- Li3PaU2S6 (C2/m, monoclinic): r2SCAN meta-GGA Pa 6d PDOS per atom integrated over occupied states 2.6, Pa 5f PDOS per atom integrated over occupied states 1.8, mean energy of the filled protactinium 5f states measured from the Fermi level -1.52 eV, U 6d PDOS per atom integrated over occupied states 2.3, U 5f PDOS per atom integrated over occupied states 3.0, mean energy of the filled uranium 5f states measured from the Fermi level -1.05 eV